AlGa<sub>2</sub>As<sub>2</sub>Sb in Pm, monoclinic
functional: mBJ
calculated maximum bandgap in the neighbourhood of the Fermi energy: 1.104 eV
calculated energy of the lowest unoccupied state relative to the highest occupied state: 1.104 eV

Ru<sub>2</sub>MoTi<sub>3</sub> in P4/mmm, tetragonal, Fe substituting for Ru (Fe<sub>Ru</sub>), sublattice concentration 1/8
functional: r²SCAN+rVV10
ΔE<sub>sub</sub>: 1.42 eV

rock salt gallium(III) nitride in Fm-3m, cubic, Al substituting for Ga (Al<sub>Ga</sub>), sublattice concentration 1/27
functional: r²SCAN
unit cell dimension a: 4.211 Å
average nearest-neighbor distance at the 6-coordinate dopant site: 2.069 Å
volume change per atom: -0.428 %

MgOsO4 in Cmmm
functional: SevenNet-0+D3(BJ) (machine-learned potential)
incompressibility: 135 GPa